Simulation summary

At the Stillinger-Weber (force field) level, Hg6S2TeSe3 (space group P1, #1) shows an average volume per atom of 27.9 Å3/atom.
At the HSE12s level, BaZrCo2 (space group P4/mmm) shows a DOS within ~0.2 eV of E_F of 0.740 states/eV per atom, a spin polarisation near the Fermi level of 9.72 % and a largest single-site spin moment (m_max) of 1.900 μ_B.
At the PET-OMAD-S (machine-learned potential) level, Zn2PBr (space group P-4m2, #115) shows an average volume per atom of 22.7 Å3/atom.
According to rVV10, N (space group C2221, #20) (at 2 GPa) (remark: doubtful: two programs disagree under rVV10) has a wavenumber of the lowest-lying optical phonon at the Brillouin zone centre (negative if imaginary) of 55.34 cm^-1.